First-principles data

Crystal	Space group	System	Functional	Remark	Result
monoclinic HfO2	P21/c	Nb on Hf's site next to a vacancy of Hf	HSE06	Nb_Hf–v_Hf can rearrange into a lower defect	metastable ε(-/2-) − Ev 1.69 eV; metastable Ec − ε(-/2-) 3.99 eV; metastable ε(2-/3-) − Ev 1.64 eV; metastable Ec − ε(2-/3-) 4.05 eV
monoclinic zirconium dioxide	#14	C-vacancy pair (C(O)–V(O))	r²SCAN	-	metastable ε(5+/4+) − Ev 1.83 eV; metastable ε(4+/3+) − Ev 1.76 eV; metastable ε(3+/2+) − Ev 2.15 eV; metastable ε(2+/+) − Ev 1.76 eV; metastable ε(+/0) − Ev 1.54 eV